Simulation summary

When the reaction Ru(chd)(CO)3 → Ru(chd)(CO)2* + CO (Ru(chd)(CO)3 = tricarbonyl(1,3-cyclohexadiene)ruthenium) at a full inhibitor layer of (dimethylamino)trimethylsilane (bound by SiMe3(NMe2) + H* → SiC3H9* + C2H7N; 2.8 per nm²) on amorphous SiO₂ surface with an OH density of 4.1 nm⁻² (surface cell area 1.45 nm²) is calculated with ωB97M-V//r2SCAN+rVV10 (remark: not checked against measurements; a product has no bond to the surface, and might desorb; one patch of a glass that a learned potential made; the slab has a lower form), the reaction energy (from the separated reactants to the separated products) is 1.04 eV.
We ran r2SCAN+rVV10 on β-Si3N4(0001) with 6.0 F and 6.0 NH per nm², after adsorbing 5.3 HF per nm² (1.50 nm² cell) (remark: a rebuilt layer, which a real surface needn't reach) and found that its number of broken back bonds in the cell is 7.
We ran transition-state theory on CCSD(T)//PBE0-D3(BJ) on the gas-phase reaction SiH(NMe2)3 + HF → SiF(NMe2)3 + H2 (remark: not checked against measurements; the barrier from the reactants' complex may be much higher) and found that its log10 of the rate per molecule in s⁻¹ under 100 Pa of the co-reactant (200 °C) is -10.5, its log10 of the rate per molecule in s⁻¹ under 100 Pa of the co-reactant (300 °C) is -8.2 and its log10 of the rate per molecule in s⁻¹ under 100 Pa of the co-reactant (400 °C) is -6.6.
We ran transition-state theory on RPBE with r2SCAN+rVV10's prefactor on a single Cu adatom at a B-type step on Cu(111) with Ag in every other edge site (remark: the same calculation in r2SCAN+rVV10 missed its lab check on barriers; the adatom is metastable, as it's lower once it enters or rearranges the surface; the added element's arrangement is assumed; only a scale, as the barrier is under 3 kT) and found that its rate per path of hopping on the terrace (25 °C) is 1.8e+11 s⁻¹, its rate per path of hopping on the terrace (100 °C) is 3e+11 s⁻¹, its rate per path of hopping on the terrace (250 °C) is 5.1e+11 s⁻¹ and its rate per path of hopping on the terrace (400 °C) is 6.9e+11 s⁻¹.
When a surface O atom (bonded to 3 Ru, and to Ta of the adsorbate; 0.1 Å above the adsorbate-free surface's top heavy atom) beside intact adsorbed TaF5 on Ru(0001) with a quarter monolayer of atomic oxygen adsorbed at hcp hollows in a (2×2) arrangement (surface coverage 0.99 nm⁻²) is calculated with PBEsol ΔSCF on r2SCAN+rVV10 geometries (remark: its lab check passed, but had no case like this), the core-level O 1s binding energy (from the Fermi level, calibrated to one measured line) is 530.88 eV.
We ran r2SCAN + harmonic transition-state theory on V_O defect in the interface region of a-Al₂O₃ on a-In₃GaZn₂O₈ (6.7 Å into the amorphous In3GaZn2O8 from interface 2, total charge +2, reaction: H in the O vacancy + H on a nearby anion → the vacancy + H2) (remark: one path at one site in one model; the end differs between HSE06 and r2SCAN; only H's modes are counted; no tunnelling; not checked against measurements) and found that its kinetic isotope effect on the reverse rate, hydrogen over deuterium (at 125 °C) is 2.9 and its kinetic isotope effect on the reverse rate, hydrogen over deuterium (at 400 °C) is 2.2.
When an O atom (bonded to 1 In and 2 Ga; 3.26 Å from the defect) at interstitial H (charge +1; as a hydroxyl; nearest metals Ga at 2.5 Å, In at 2.6 Å, In at 2.8 Å, Zn at 2.8 Å and Ga at 2.8 Å) in amorphous InGaZnO4 is calculated with HSE06 on r2SCAN geometries (remark: such values missed their lab check; a learned potential made the glass), the quadrupole coupling C_Q of ¹⁷O is -3.60 MHz.
When acetylacetone (enol) adsorbed on W(110), with half a layer of O in threefold hollows (2×1) (associative (non-dissociative) adsorption at 0.88 nm⁻²) is calculated with vdW-DF2, the shortest bond from adsorbate O to surface W is 2.15 Å.
When interstitial Ta in monoclinic HfO2 [P21/c] (net spin 0 μB at charge +3 and 1 μB at charge +2) is calculated with DD-r2SCAN (remark: the spin is unsure), the transition level above valence band (+3/+2) is 3.80 eV and the transition level below conduction band (+3/+2) is 2.78 eV.
When V_O in a-In-Zn-O (In:Zn = 1:3) (mean over 5 sites with 4 Zn around the O site, Fermi level at the conduction band minimum, against ½O2) is calculated with hybrid DFT (HSE06) (remark: a learned potential made the glass; not checked against measurements), the formation energy (charge +2) is 3.12 eV.
We ran harmonic transition-state theory on rev-vdW-DF2 on the reaction AlH3(N(CH3)3)* → AlH2(N(CH3)3)* + H* on Al/Ni-terminated NiAl(110) precovered with 1.2 acac per nm² (1.64 nm² cell, acac: acetylacetonate) (remark: this method missed its lab check on clean surfaces' barriers; may be too fast, as any rise to the separated fragments isn't counted) and found that its log10 of the forward rate constant in s⁻¹ (200 °C) is 12.4, its log10 of the forward rate constant in s⁻¹ (300 °C) is 12.6, its log10 of the forward rate constant in s⁻¹ (400 °C) is 12.6 and its log10 of the reaction probability per collision from the gas (300 °C, if the layer doesn't block it) is 0.0.
We ran B3LYP-D4/C-PCM on the aqueous-phase reaction of H2O with GeF₃-GeH₃ (Ge cluster model) that breaks the Ge-Ge bond (3 additional explicit water molecules, pure water, associative mechanism) (remark: this method missed its lab check; ωB97M-V's barriers for Ge and SiGe are far above those from measured etch rates) and found that its Gibbs energy rise at 25 °C (between the two points that set ωB97M-V's barrier) is 213.8 kJ/mol.
When C trapped at a vacancy of N in Ti2N [P42/mnm] (C next to 6 Ti, including the vacancy's formation, C taken from diamond, removed N referred to the pure element) is calculated with r2SCAN+rVV10 on rescaled r2SCAN geometries (remark: not checked against measurements), the solution energy (without zero-point energy) is 2.07 eV.
When gaseous TaFCl2⁻ (doublet, anion of: dichlorofluorotantalum) is calculated with PBE0-D3(BJ)//ωB97X-D3(BJ), the electronic energy of the quartet relative to the doublet is 0.07 eV.
When dissociation of adsorbed CH₃Cl into CH₃* and Cl* on Si-terminated Mo₃Si(110) is calculated with RPBE//rev-vdW-DF2, the activation barrier from the adsorbed reactant is 1.07 eV and the energy of the transition state relative to the gas-phase reactant is 1.15 eV.
We ran ωB97X-D3(BJ) on gaseous TeBr4 (name: tellurium tetrabromide) and found that its zero-point energy is 0.091 eV, its lowest harmonic wavenumber is 51 cm-1 and its highest harmonic wavenumber is 287 cm-1.
We ran ωB97M-V/C-PCM//B3LYP-D4 on aqueous Si-Ge scission with HF as the etching species (SiH(SiH₃)₂-GeH₃ cluster for SiGe) (with 3 extra explicit water molecules and 1 M etchant, via an associative route) (remark: this method missed its lab check; in ωB97M-V/SMD it lies below a neighboring minimum, so is no barrier from that side) and found that its Gibbs energy of the first transition state relative to the separated reactants (Si-F forms and 2 H transfers, 25 °C) is 87.5 kJ/mol and its Gibbs energy of the third transition state relative to the separated reactants (H transfer, 25 °C) is 104.2 kJ/mol.
When the gas-phase dissociative ionization e⁻ + dmp → (CH3)2NCH2CH2CH + H⁺ + 2 e⁻ (parent molecule: 3-dimethylaminopropyl radical) is calculated with PBE0-D3(BJ)//ωB97X-D3(BJ) (remark: not checked against measurements; a ground state's spin is unsure), the thermochemical threshold energy at 0 K is 18.15 eV.
We ran DFT (PBEsol) on polar Pca2₁ Hf₀.₅Zr₀.₅O₂ containing Sr on 3.12% of cation sites together with compensating O-site vacancies on 1.56% of O sites (one Zr₁₆Hf₁₅SrO₆₃ quasi-random supercell as a single-domain (111) film, equibiaxial strain of +2%, Voigt axes set with 1 on the long axis and 3 on the polarization vector counted from the fluorite structure) (remark: not checked against measurements) and found that its elastic constant C44 is 75 GPa, its elastic constant C55 is 62 GPa and its elastic constant C66 is 96 GPa.
When surface-bound SiH₃SiH₂SiH₂ on IrSi (011) in the b < a < c axis setting, Si-terminated is calculated with RPBE//rev-vdW-DF2 (remark: the same calculation in rev-vdW-DF2 missed its lab check; an adsorbate has partly split; some starts fell apart, so it may be short-lived), the formation energy (against SiH4(g) and H2(g)) is -0.97 eV.
We ran r2SCAN+rVV10//rev-vdW-DF2 on the reaction MoO2F2(g) + 1/2 chd(g) → Mo(s) + 1/3 C6H6(g) + CO2(g) + 2 HF(g) (chd: 1,3-cyclohexadiene) (remark: this method missed its lab check, putting depositions too far uphill) and found that its electronic reaction energy is 1.28 eV, its reaction free energy with each gas at 1 bar (200 °C) is 0.16 eV, its reaction free energy with each gas at 1 bar (300 °C) is -0.07 eV and its reaction free energy with each gas at 1 bar (400 °C) is -0.29 eV.
We ran r2SCAN with semicore states on an O atom (bonded to 2 In and 1 Ga at 1.83 to 2.13 Å) in amorphous In-Ga-Zn-O (In:Ga:Zn = 1:2:1) (undefected host, quenched structure no. 2) (remark: such values missed their lab check; a learned potential made the glass) and found that its quadrupole coupling C_Q of ¹⁷O is 5.11 MHz.
We ran ωB97M-V//ωB97X-D3(BJ) on gaseous HSO2 (name: hydridodioxosulfur) and found that its O 2p share of the orbital emptied by vertical ionization is 51 %, its S 3p share of the orbital emptied by vertical ionization is 25 %, its H 1s share of the orbital emptied by vertical ionization is 10 %, its S 3s share of the orbital emptied by vertical ionization is 10 %, its share of the orbital emptied by vertical ionization that lies outside the free atoms' occupied shells is 5 % and its root-mean-square radius of the orbital emptied by vertical ionization is 1.5 Å.
When Ru(CH3C(O)CC(CH3)O)(acac) adsorbed on Al-terminated RuAl(100) (acac: acetylacetonate) is calculated with rev-vdW-DF2, the net Bader charge on the adsorbate is -4.17 e, the work function change on adsorption (one adsorbate per 1.61 nm²) is 0.10 eV and the highest harmonic wavenumber of the adsorbate is 3068 cm-1.
When the reaction Ir(C2H5)(CO)3* → Ir(C2H4)(CO)3* + H* on Ir(111) is calculated with optB88-vdW//rev-vdW-DF2 (remark: this method puts whole depositions too far uphill; a ligand is bound by another atom than usual), the reaction energy (each species adsorbed separately) is -0.32 eV.
We ran r2SCAN on r2SCAN+rVV10 geometries on a Cl atom (in AlCl2; bonded to Al) of reacted AlCl3 (split into AlCl2 (on O and Zr) and Cl (on Zr)) on pristine (1̄11) facet of m-ZrO₂ (surface coverage 0.75 nm⁻²) (remark: other products may be lower) and found that its Bader charge of Cl (ground state) is -0.80 e, its Bader charge of Cl (with the core hole, counting its charge) is 0.04 e and its adsorbate's gain of Bader electrons with the core hole (which overstates the charge transfer) is 0.17.
When Zn_Si in silicon (1×10^20 uncharged defects per cm³, each with 2 unpaired electrons) is calculated with PBEsol (partly with r2SCAN force constants) + T-matrix and Boltzmann transport (remark: the same calculation in r2SCAN missed its lab check; leaves out scattering by the defect's spin or reorientation; rough, as its electronic state depends on the k-points), the reduction of the lattice thermal conductivity at 300 K is 53 % and the added thermal resistivity at 300 K is 8.5 m K/kW.
We ran PBE0-D3(BJ)//ωB97X-D3(BJ) on the gas-phase dissociative electron attachment e⁻ + SiF3(OSiMe3) → SiF3 + OSiMe3⁻ (remark: not checked against measurements) and found that its thermochemical threshold energy at 0 K is 3.27 eV.
When C on N's site in free-standing monolayer h-BN is calculated with rev-vdW-DF2 (remark: not checked against measurements), the formation energy when neutral (from graphite and N2 gas) is 4.37 eV.
We ran transition-state theory on rev-vdW-DF2//r2SCAN+rVV10 on the reaction Mo(CO)6 → Mo(CO)5* + CO at a full inhibitor layer of ethanethiol (bound by EtSH + OH* → C2H5S* + H2O; 4.5 per nm²) on amorphous Al₂O₃ surface with an OH density of 7.2 nm⁻² (A = 1.11 nm², P = 10 Pa) (remark: not checked against measurements; from a constrained structure, not a true saddle; one patch of a glass that a learned potential made; the slab has a lower form; with estimated vibrations) and found that its log10 of the net rate per site in s⁻¹, ignoring competing reactions (150 °C) is -30.3, its log10 of the net rate per site in s⁻¹, ignoring competing reactions (250 °C) is -24.4 and its log10 of the net rate per site in s⁻¹, ignoring competing reactions (350 °C) is -20.4.
We ran HSE06 on r2SCAN+rVV10 geometries on bulk ferroelectric Hf₀.₅Zr₀.₅O₂ (Pca2_1) (ordered alloy, at -2% biaxial strain in its (001) plane) (remark: not checked against measurements) and found that its calculated band gap is 5.76 eV.
When Pt₈Ti [I4/mmm] is calculated with DFT (r2SCAN) (remark: not checked against measurements), the ballistic conductance per area (across the (001) plane) is 1.03 ×10¹⁵ S/m², the ballistic conductance per area (across the (100) plane) is 0.958 ×10¹⁵ S/m², the ballistic conductance per area (across the (110) plane) is 0.949 ×10¹⁵ S/m², the ballistic conductance per area (across the (101) plane) is 1.03 ×10¹⁵ S/m², the ballistic conductance per area (across the (111) plane) is 1.02 ×10¹⁵ S/m² and the ballistic conductance per area (mean over all planes) is 0.993 ×10¹⁵ S/m².